First-principles data

Experimentally, Bi2O3 (P21/c) at ambient pressure has a static permittivity of 18.2 (298 K, at 2 MHz).
Task: estimate the r²SCAN result for alpha-Bi2O3 (space group P21/c) (at 15 GPa).
Answer: static dielectric constant 30.4

Q: What does PBEsol give for Ti2WPd (space group P4/mmm) (remark: without LO-TO splitting)?
A: The highest zone-center phonon frequency is 315 cm-1.

Task: estimate the r²SCAN result for CrMo3Ru2 (space group R-3m).
Answer: density of states within about 0.4 eV of the Fermi level 0.715 states/eV per atom, highest zone-centre vibration of the computed cell 385.8 cm⁻¹ and energy of mixing from Cr2Ru and Mo2Ru in the Fd-3m structure 16.90 meV/atom

Task: estimate the PBEsol result for Sc2SnSe (space group R-3m).
Answer: resistivity times mean free path, ρλ (in the basal plane) 15.62 10⁻¹⁶ Ω m² and resistivity times mean free path, ρλ (along c) 24.93 10⁻¹⁶ Ω m²